Calculated properties

C diffusion along the Σ5 (210)[001] symmetric tilt grain boundary in fcc Cu was studied in RPBE (remark: the same calculation in r2SCAN missed its lab check), where its relative energy of substitutional C, referenced to the most stable C state there equals 0.28 eV and its relative stability of the C interstitial (energy above the lowest-energy C state there) equals 0.00 eV.